[MS2] Ni3Si (space group Pm-3m): bulk modulus = 242 GPa
[HSE06+D3] PbFeO(BO3) (space group Pnma): bulk modulus = 78 GPa